Simulation summary

Q: What does r²SCAN on HSE06 geometries give for Ga-site Tc in GaN (gallium nitride) (charge +2, spin 1, about C3v symmetry, nucleus: Ga with 4 N at 1.92 to 2.04 Å, 3.21 Å from the atom with the most spin, mean of 3 alike) (remark: the isotropic part lacks core polarization; in a test radical the isotropic part was over 25% off the all-electron value)?
A: The A_iso(⁶⁹Ga) is 39.7 MHz and the b(⁶⁹Ga) (axial hf term, A∥ = a + 2b) is 3.55 MHz.

Task: estimate the r²SCAN on HSE06 geometries result for Ga-site Ag in beta-gallium(III) oxide (charge +1, spin 1/2, on the Ga site with 6 O at a mean 2.00 Å, about C1 symmetry, nucleus: Ga with 4 O at 1.83 to 1.85 Å, 1.85 Å from the atom with the most spin) (remark: the isotropic part lacks core polarization; in a test radical the isotropic part was over 25% off the all-electron value).
Answer: A_iso(⁶⁹Ga) -35.3 MHz and b(⁶⁹Ga) (axial hf term, A∥ = a + 2b) 2.58 MHz